Simulation summary

## BaLa2In2O7 in P42/mnm, In vacancy, in the growth that favours it most
r2SCAN with HSE06 band edges results
formation energy (E_F = E_g/2): 2.04 eV